{"compound": "gaseous AgC17H34O2P in the saturated vapor over solid Ag2(thd)2(PEt3)2", "system": "molecular crystal, space group P-1, 2 formula units per primitive cell", "method": "rev-vdW-DF2", "remark": "this method missed its lab check on differences between like compounds; melting and decomposition are ignored; this method overstates metal-organics' vapor pressures, on average over tenfold; a very soft mode may overstate the entropy and pressure; this functional's sublimation energies depend on the pseudopotentials", "vapour-phase mole fraction at the temperature where the vapour pressure reaches 1 Torr": 1}